| Crystal | Space group | System | Theory | Remark | Result |
|---|---|---|---|---|---|
| Si₂Ti | Fddd | Br bound to the Ti vacancy, 4 Ti and 10 Si around Br, with one Si hop giving V_Si + Si_Ti | r²SCAN | - | Bader charge of Br -0.70 e; Bader volume of Br 19.2 Å³ |
| fcc Ir | - | Ir-vacancy-assisted migration of Ir-site Mn, path: the lowest for long-range travel | GGA-PBEsol | a rival form or path lies close; it may have changed its form; this method missed its lab check | migration barrier at -2% biaxial strain in the (111) plane in the most favourable orientation 2.522 eV; migration barrier at +2% biaxial strain in the (111) plane in the most favourable orientation 2.196 eV |
| Y-substituted polar orthorhombic ZrO₂ with Y on 6.25% of cation sites and 1.56% of the O sites vacant to compensate it | - | ε = -2% (biaxial), (111) film, Zr₃₀Y₂O₆₃ SQS supercell, uniform P reversal, spacer and polar layers trading places | LDA | not checked against measurements | switching barrier 28.2 meV per formula unit; energy of the reversed state relative to the start, with the dopants left in place 21.0 meV per formula unit; spontaneous polarization (half the charge switched along c) 53.0 μC/cm² |
| gas-phase reaction GaH2(OiPr) → GaH2 + OiPr | - | - | a collision-limit estimate on ωB97M(2)//PBE0-D3(BJ) | not checked against measurements | log10 of an upper bound on the high-pressure rate constant in s⁻¹ (200 °C) -26.4; log10 of an upper bound on the high-pressure rate constant in s⁻¹ (300 °C) -18.6; log10 of an upper bound on the high-pressure rate constant in s⁻¹ (400 °C) -13.1 |
| wurtzite AlN with Mg on 8.33% of the cation sites and Hf on 8.33% of the cation sites | - | stress-free, one quasi-random Al40Mg4Hf4N48 cell, lowest unconstrained path found for polarization reversal in 48 formula units | LDA | not checked against measurements | switching barrier 83.8 meV per formula unit |
| gas-phase reaction e + YCl₂ → YCl + Cl⁺ + 2e | - | - | r2SCAN-D4//ωB97X-D3(BJ) | not checked against measurements | thermochemical threshold energy at 0 K 18.41 eV |
| gas-phase reaction [BH2(NMe2)]2 → 2 BH2(NMe2) | - | - | ωB97M(2)//PBE0-D3(BJ) | not checked against measurements | dissociation enthalpy at 298 K 82.8 kJ/mol |
| wurtzite AlN with Mg on 25% of the cation sites and Ti on 25% of the cation sites | - | stress-free, one quasi-random Al24Mg12Ti12N48 cell, single domain | r²SCAN | not checked against measurements | elastic constant C11 301 GPa; elastic constant C12 134 GPa; elastic constant C13 121 GPa; elastic constant C33 214 GPa; elastic constant C44 96 GPa |